DFT results

Task: estimate the rev-vdW-DF2 result for GaAuTe2 (space group I-42d) (lattice parameters set to AuAlTe2 values) (remark: without LO-TO splitting).
Answer: top optical phonon 184 cm⁻¹